Calculated properties

crystal & space group & system & functional & ionization energy [eV] \\
\hline
YTa3N6 (10-1) & P2_1/m, #11 & top layer N, then Ta, from the bulk band edges & r²SCAN & 5.15 \\
silver gallium telluride (101) & I-42d, #122 & top layer Te, then Ga, from the bulk band edges & r2SCAN+rVV10 & 5.16 \\